Crystal & Symmetry & Case & Method & DOS within ~0.2 eV of E_F [states/eV per atom] \\
\hline
tantalum(IV) selenide & P63/mmc, no. 194 & two-dimensional structure, 4 layers & LDA & 0.787 \\
TaGe2 & - & (0001) film, about 9 Å thick, with Si for the outermost Ge & LDA & 0.559 \\